Computed values

LAK ΔSCF on r2SCAN geometries run on a-InGaZnO4 model prepared by cooling at 270 K/ps, metal atom (of those within 4 Å) whose 1s level changes most at interstitial H (charge +1) (remark: not checked against measurements; a learned potential made the glass; without the cell's charged background, about 0.2 eV higher per unit of positive charge; some sites include a lasting rearrangement of the glass) finished: core-level Zn 2p binding-energy shift (relative to its element's mean in the defect-free film, lowest of 13 sites where that is Zn) = -0.08 eV, core-level Zn 2p binding-energy shift (relative to its element's mean in the defect-free film, highest of 13 sites where that is Zn) = 1.10 eV, core-level Zn 2p binding-energy shift (relative to its element's mean in the defect-free film, mean over the 8 sites where it's bonded to 4 O) = 0.29 eV